Within DD-RSH-CAM, Ce on Zr's site in Pb2ZrTiO6 [R3m] (remark: this charge state isn't settled) is found to have a minimum Ce–O interatomic distance in charge state -2 of 2.17 Å and an off-center distance of the Ce dopant, charge state -2 of 0.14 Å.
Within hybrid DFT (HSE06), Ce on the Hf site in HfZrO₄ [#2] (an ordered alloy) is found to have a minimum Ce–O interatomic distance in charge state 0 of 2.13 Å, an off-center distance of the Ce dopant, charge state 0 of 0.06 Å, a minimum Ce–O interatomic distance in charge state -1 of 2.22 Å and an off-center distance of the Ce dopant, charge state -1 of 0.09 Å.
Ce on the Si site in zircon-type ZrSiO₄ was studied in DD-RSH-CAM, where its minimum Ce–O interatomic distance in charge state +2 equals 1.98 Å, its off-center distance of the Ce dopant, charge state +2 equals 0.58 Å, its minimum Ce–O interatomic distance in charge state +1 equals 1.99 Å, its off-center distance of the Ce dopant, charge state +1 equals 0.52 Å, its minimum Ce–O interatomic distance in charge state 0 equals 1.98 Å and its off-center distance of the Ce dopant, charge state 0 equals 0.54 Å.
Ce on the Ti site in cubic SrTiO₃ was studied in DFT (r2SCAN), where its minimum Ce–O interatomic distance in charge state 0 equals 2.13 Å and its off-center distance of the Ce dopant, charge state 0 equals 0.00 Å.